{"formula": "monoclinic LaAs2 (lanthanum arsenide)", "sg": "P21/c", "case": "substitutional C impurity at the As site, on the 4e position, fractional coordinates 0.28, 0.62, 0.45", "xc": "r2SCAN+rVV10 with HSE06 band edges", "number of singly occupied orbitals in the +1 charge state": 0.00, "number of singly occupied orbitals in the 0 charge state": 1, "number of singly occupied orbitals in the -1 charge state": 0.00}
{"formula": "MAX-phase Cr2AlC", "case": "dilute Ni impurity", "xc": "r2SCAN", "remark": "it replaces Al", "heat of solution ΔH_sol at the solubility limit [eV]": 1.23, "solute relaxation volume [Å³ per solute atom]": -2.3, "impurity magnetic moment [μ_B]": 0.4}
{"formula": "rhombohedral RbPt2S3 (rubidium platinum sulfide)", "sg": "R-3m", "case": "S vacancy defect", "xc": "HSE06", "double acceptor level (-/2-) above E_v [eV]": 2.17, "double acceptor level (-/2-) below E_c [eV]": 0.00}
{"formula": "CaPd5", "sg": "P6/mmm", "case": "(0001) surface, ending in 3 Pd over CaPd2 and, on the other side, ending in CaPd2 over 3 Pd", "xc": "r2SCAN", "avg. surface energy γ_s [J/m^2]": 1.45, "average isotropic surface stress (positive = tensile) [N/m]": 1.2}
{"formula": "tetragonal Ba3InSe4Br", "sg": "I4/mcm", "case": "substitutional vanadium impurity at the In site", "xc": "r2SCAN+rVV10 with HSE06 band edges", "number of singly occupied orbitals in the +2 charge state": 0.00, "number of singly occupied orbitals in the +1 charge state": 1, "number of singly occupied orbitals in the 0 charge state": 2, "number of singly occupied orbitals in the -1 charge state": 3}
{"formula": "cubic Sc6Al2N (scandium aluminum nitride)", "sg": "Fm-3m", "case": "(111) face, top layer Sc3Al, then N", "xc": "r2SCAN", "surface energy per unit area [J/m^2]": 1.29}
{"formula": "orthorhombic NiSeO4", "sg": "Cmcm", "case": "(001) face, top layer a half-occupied layer of Ni, then O", "xc": "r2SCAN+U", "surface energy per unit area [J/m^2]": 0.82}
{"formula": "diamond cubic Si", "case": "substitutional Sn impurity adjacent to N at an interstitial site", "xc": "HSE06", "complex binding energy (isolated defects minus complex) for E_F at the VBM [eV]": 0.52, "complex binding energy (isolated defects minus complex) for E_F at midgap [eV]": 0.45, "complex binding energy (isolated defects minus complex) for E_F at the CBM [eV]": 0.21, "complex binding energy (isolated defects minus complex) for neutral pair from neutral constituents [eV]": 0.40}
{"formula": "barite-type BaBeF4", "case": "(210) face, top layer F, then F and BaBeF", "xc": "r2SCAN", "surface energy per unit area [J/m^2]": 0.42}
{"formula": "orthorhombic TaIrTe4 (tantalum iridium telluride)", "sg": "Pmn21", "xc": "r2SCAN+rVV10", "minimum interatomic separation between neighbouring layers [Å]": 3.86}
{"formula": "orthorhombic MgCd3O4 (magnesium cadmium oxide)", "sg": "Pmmm", "case": "Mg vacancy defect", "xc": "HSE06", "remark": "further charges may be stable", "transition level (2+/2-) above E_v [eV]": 0.14, "transition level (2+/2-) below E_c [eV]": 1.15}
{"formula": "beta-Si3N4", "case": "C at an interstitial site", "xc": "r2SCAN with HSE06 band edges", "number of singly occupied orbitals in the -2 charge state": 0.00}